- In2SrF4 (space group I4/mmm): vdW-DF2 single-crystal elastic constant C13 9.28 GPa, single-crystal elastic constant C33 15.55 GPa, single-crystal elastic constant C44 12.16 GPa, Poisson's ratio (Voigt–Reuss–Hill average) 0.216
- Cl2 I1 K1 (space group R-3m): DFT (LDA) single-crystal elastic constant C13 12.33 GPa, single-crystal elastic constant C33 20.84 GPa, single-crystal elastic constant C44 10.97 GPa, Poisson's ratio (Voigt–Reuss–Hill average) 0.336, speed of sound (longitudinal, polycrystalline) 2.784 km/s, aggregate shear-wave velocity VS 1.383 km/s
- As1 La2 Se1 (space group P4/mmm): HISS single-crystal elastic constant C13 23.48 GPa, single-crystal elastic constant C33 182.9 GPa, single-crystal elastic constant C44 30.75 GPa, Poisson's ratio (Voigt–Reuss–Hill average) 0.252, speed of sound (longitudinal, polycrystalline) 4.674 km/s, aggregate shear-wave velocity VS 2.693 km/s
- Hf2AlC (space group R-3m): DFT-HSE06 single-crystal elastic constant C13 63.29 GPa, single-crystal elastic constant C33 259.3 GPa, single-crystal elastic constant C44 91.12 GPa, Poisson's ratio (Voigt–Reuss–Hill average) 0.205, speed of sound (longitudinal, polycrystalline) 5.279 km/s, aggregate shear-wave velocity VS 3.216 km/s
- Cd1 P1 Rb1 (space group P63/mmc): GAM single-crystal elastic constant C13 6.98 GPa, single-crystal elastic constant C33 33.93 GPa, single-crystal elastic constant C44 11.31 GPa, Poisson's ratio (Voigt–Reuss–Hill average) 0.224, speed of sound (longitudinal, polycrystalline) 3.524 km/s, aggregate shear-wave velocity VS 2.102 km/s
- ordered W0.5Mo0.5N (space group P3m1): DFT-HSE06 single-crystal elastic constant C13 271.2 GPa, single-crystal elastic constant C33 690.2 GPa, single-crystal elastic constant C44 55.49 GPa, Poisson's ratio (Voigt–Reuss–Hill average) 0.373, speed of sound (longitudinal, polycrystalline) 6.178 km/s, aggregate shear-wave velocity VS 2.776 km/s
- Ba1 Ge1 Te2 (space group R-3m): DFT-PBEsol single-crystal elastic constant C13 34.41 GPa, single-crystal elastic constant C33 69.79 GPa, single-crystal elastic constant C44 38.16 GPa, Poisson's ratio (Voigt–Reuss–Hill average) 0.263, speed of sound (longitudinal, polycrystalline) 3.537 km/s, aggregate shear-wave velocity VS 2.005 km/s
- Ag1 Cu1 Zr2 (space group P4mm): DFT-HSE06 single-crystal elastic constant C13 94.30 GPa, single-crystal elastic constant C33 159.3 GPa, single-crystal elastic constant C44 66.83 GPa, Poisson's ratio (Voigt–Reuss–Hill average) 0.300, speed of sound (longitudinal, polycrystalline) 4.854 km/s, aggregate shear-wave velocity VS 2.594 km/s